First-principles data

Calculations on the 197Au Mössbauer spectrum of Ba2AgAu [Pmc21] with r²SCAN yield a nuclear quadrupole splitting of Au of 1.52 mm/s, an EFG Vzz (Au) of 13.5 ×10²¹ V/m² and an EFG asymmetry (Au) of 0.60.

With r²SCAN+rVV10, we obtain for gold-197 Mössbauer spectra of CsAuBr4 [C2/c] a nuclear quadrupole splitting of Au of 0.50 mm/s, an EFG Vzz (Au) of 4.47 ×10²¹ V/m² and an EFG asymmetry (Au) of 0.56.

Calculations on iridium-193 Mössbauer spectra of Hf3Ir2Zn [P4/mmm] with r²SCAN yield a nuclear quadrupole splitting of Ir of -1.48 mm/s, an EFG Vzz (Ir) of -9.59 ×10²¹ V/m² and an EFG asymmetry (Ir) of 0.00.

Calculations on the 197Au Mössbauer spectrum of Ti12AuGa3 [Pmmm] with r²SCAN yield a nuclear quadrupole splitting of Au of -0.17 mm/s, an EFG Vzz (Au) of -1.61 ×10²¹ V/m² and an EFG asymmetry (Au) of 0.29.

With r²SCAN, we obtain for gold-197 Mössbauer spectra of SrAu2Al5 [Immm] a nuclear quadrupole splitting of Au of -0.25 mm/s, an EFG Vzz (Au) of -2.03 ×10²¹ V/m² and an EFG asymmetry (Au) of 0.95.

With r²SCAN, we obtain for iridium-193 Mössbauer spectra of SrIr2Al9 [P6/mmm] a nuclear quadrupole splitting of Ir of -1.21 mm/s, an EFG Vzz (Ir) of -7.84 ×10²¹ V/m² and an EFG asymmetry (Ir) of 0.00.

With r²SCAN, we obtain for iridium-193 Mössbauer spectra of Hf4MnIr2 [R-3m] a nuclear quadrupole splitting of Ir of -0.10 mm/s, an EFG Vzz (Ir) of -0.67 ×10²¹ V/m² and an EFG asymmetry (Ir) of 0.00.

Calculations on iridium-193 Mössbauer spectra of Sc2Ir3Ga [P63/mmc] with r²SCAN yield a nuclear quadrupole splitting of Ir of -4.85 mm/s, an EFG Vzz (Ir) of -28.8 ×10²¹ V/m² and an EFG asymmetry (Ir) of 0.77.

Calculations on iridium-193 Mössbauer spectra of BaRhIrB2 [I-4m2] with r²SCAN yield a nuclear quadrupole splitting of Ir of 5.04 mm/s, an EFG Vzz (Ir) of 32.7 ×10²¹ V/m² and an EFG asymmetry (Ir) of 0.00.

With r²SCAN, we obtain for iridium-193 Mössbauer spectra of IrAg2Sn8 [P-1] a nuclear quadrupole splitting of Ir of -1.12 mm/s, an EFG Vzz (Ir) of -6.87 ×10²¹ V/m² and an EFG asymmetry (Ir) of 0.59.

Calculations on gold-197 Mössbauer spectra of CaScAuZn [P4mm] with r²SCAN yield a nuclear quadrupole splitting of Au of -1.50 mm/s, an EFG Vzz (Au) of -14.1 ×10²¹ V/m² and an EFG asymmetry (Au) of 0.00.

With r²SCAN+rVV10, we obtain for gold-197 Mössbauer spectra of Cs2Au2SeS [Amm2] a nuclear quadrupole splitting of Au of -5.63 mm/s, an EFG Vzz (Au) of -52.9 ×10²¹ V/m² and an EFG asymmetry (Au) of 0.12.